DFT results

Q: What does r²SCAN give for NaHf3Zr6Al6C12Bi2 (R-3m)?
A: The elongation of the Wulff shape is 1, the Wulff shape flatness is 5.8, the fractional area of the dominant set of symmetry-equivalent faces on the Wulff polyhedron is 76 %, the area-weighted mean surface energy from the Wulff construction is 0.68 J m⁻² and the ΔE_f (5 nm particle) is -0.577 eV per atom.

Q: What does r²SCAN give for Hf4C2O (C2/m)?
A: The elongation of the Wulff shape is 1.04, the Wulff shape flatness is 1.15, the fractional area of the dominant set of symmetry-equivalent faces on the Wulff polyhedron is 46 %, the area-weighted mean surface energy from the Wulff construction is 1.92 J m⁻², the ΔE_f (5 nm particle) is -1.177 eV per atom and the sphericity Ψ of the equilibrium particle shape is 0.87.

Task: estimate the r2SCAN+rVV10 result for Na2Si4O9 (P-1) (remark: with most of the surface rearranged).
Answer: elongation of the Wulff shape 1.23, Wulff shape flatness 1.95, fractional area of the dominant set of symmetry-equivalent faces on the Wulff polyhedron 28 %, area-weighted mean surface energy from the Wulff construction 0.79 J m⁻², ΔE_f (5 nm particle) -2.735 eV per atom and sphericity Ψ of the equilibrium particle shape 0.81

Task: estimate the r²SCAN result for KBa3Sn2TaO10 (P4/nmm).
Answer: elongation of the Wulff shape 1, Wulff shape flatness 4.18, fractional area of the dominant set of symmetry-equivalent faces on the Wulff polyhedron 67 %, area-weighted mean surface energy from the Wulff construction 0.50 J m⁻² and ΔE_f (5 nm particle) -2.591 eV per atom

Q: What does r2SCAN+rVV10 give for Sr5Pt2CuAgSb4Cl2 (P2/m)?
A: The elongation of the Wulff shape is 1.05, the Wulff shape flatness is 4.26, the fractional area of the dominant set of symmetry-equivalent faces on the Wulff polyhedron is 70 %, the area-weighted mean surface energy from the Wulff construction is 0.40 J m⁻², the ΔE_f (5 nm particle) is -1.192 eV per atom and the sphericity Ψ of the equilibrium particle shape is 0.64.

Q: What does r2SCAN+rVV10 give for Al2SbAs (P-4m2)?
A: The elongation of the Wulff shape is 1, the Wulff shape flatness is 1, the fractional area of the dominant set of symmetry-equivalent faces on the Wulff polyhedron is 64 %, the area-weighted mean surface energy from the Wulff construction is 0.82 J m⁻², the ΔE_f (5 nm particle) is -0.212 eV per atom and the sphericity Ψ of the equilibrium particle shape is 0.92.

Task: estimate the r²SCAN result for Ta2Mo2C3 (C2/m).
Answer: elongation of the Wulff shape 1.05, Wulff shape flatness 1.06, fractional area of the dominant set of symmetry-equivalent faces on the Wulff polyhedron 66 %, area-weighted mean surface energy from the Wulff construction 1.96 J m⁻², ΔE_f (5 nm particle) -0.198 eV per atom and sphericity Ψ of the equilibrium particle shape 0.83

Task: estimate the r2SCAN+rVV10 result for K3NaIr8Zn4Ge8 (P4mm).
Answer: elongation of the Wulff shape 1, Wulff shape flatness 8.1, fractional area of the dominant set of symmetry-equivalent faces on the Wulff polyhedron 81 %, area-weighted mean surface energy from the Wulff construction 0.35 J m⁻² and sphericity Ψ of the equilibrium particle shape 0.49